crystal & space group & case & functional & remark & spacing of the W-W neighbours stretched most by the load at 10% strain in tension [Å] & spacing of the W-W neighbours stretched most by the load at 11.2% strain in tension [Å] & spacing of the W-W neighbours stretched most by the load at 12.5% strain in tension [Å] & spacing of the W-W neighbours stretched most by the load at 15% strain in tension [Å] & spacing of the W-W neighbours stretched most by the load at 17.5% strain in tension [Å] & spacing of the W-W neighbours stretched most by the load at 20% strain in tension [Å] \\
\hline
W & Im-3m, No. 229 & ordered alloy with S substituting for 1 of 16 W atoms, neutral W15S cell of symmetry P4mm, in tension along [100], other stresses relaxed & DFT (r2SCAN) & the cell distorts with no load, and only one orientation of that was followed & 3.543 & 3.619 & 3.701 & 3.856 & 3.978 & 4.067 \\